Task: estimate the r2SCAN on r2SCAN+rVV10 geometries result for a C atom (in C12H16HfN; bonded to H, 2 C and Hf; one of 8 alike) of the adsorbed product of the step O-Hf(MeCp)2(OMe)* + NH3 → O-Hf(MeCp)2(NH2)* + MeOH (earlier: Hf(MeCp)2Me(OMe) binds at O-H and loses Me as CH4) on low-cristobalite SiO2 (101) facet terminated by single silanols at 4.9/nm² (adsorbate coverage of 0.61 per nm²) (remark: the product may have lower forms).
Answer: ground-state q_Bader(C) -0.12 e, Bader charge of C with the core hole (hole charge included) -1.28 e, ΔN_Bader of the adsorbate (core-hole state minus ground state, overestimates charge transfer) 0.10 and range of initial-state C 1s core-level shifts among like atoms (max − min) 0.43 eV